Computed values

compound  space group  method  result
W6Mo  R-3  r²SCAN  elastic constant (C11) 518 GPa; elastic constant (C12) 206 GPa; elastic constant (C13) 216 GPa; elastic constant (C33) 508 GPa; elastic constant (C44) 165 GPa; elastic constant (C14) -7.8 GPa
Pu3SrBr8  R-3m  HSE06  calculated least direct gap 1.12 eV
Au2Ba3As4  C2/m  r2SCAN+rVV10  absorption of a small sphere in water (400 to 700 nm) 14 μm²/μm³; absorption of a small sphere in water (700 to 1350 nm) 6.3 μm²/μm³
La3Si4  Immm  r²SCAN  shear modulus 48.9 GPa; Young's modulus 121 GPa; Poisson ratio 0.24; density 5.23 g/cm³; hydrostatic bulk modulus 77.6 GPa; universal anisotropy index 0.51